When the reaction SiH2Cl2(g) → SiH2Cl* + Cl* (dissociative adsorption; the two halves go to the two atoms of one dimer) at whichever two nearby dimer atoms give the lowest path (bare Si and bare Si) on clean Si(001)-2×1 (2.36 nm² cell) is calculated with r²SCAN+rVV10, the d_Si-Si (new bond, final state) is 2.33 Å and the Cl-Si bond length of the newly formed bond in the product is 2.08 Å.

When the reaction Si2H6(g) → SiH3* + SiH3* (dissociative adsorption) at two neighbouring atoms of a step's edge (bare Si and bare Si) on otherwise H-terminated 4H-SiC(000-1) with bilayer steps (cell cross-section 2.62 nm² parallel to the surface) is calculated with r²SCAN+rVV10, the newly formed Si–Si bond length in the product (shorter of two) is 2.39 Å and the Si–Si interatomic distance in the product geometry, longer of the two new bonds is 2.40 Å.